Simulation summary

Formula; Space group; Theory; Net moment [μB/atom]
IrCs2Cl4IBr; #107; r2SCAN meta-GGA; 0.1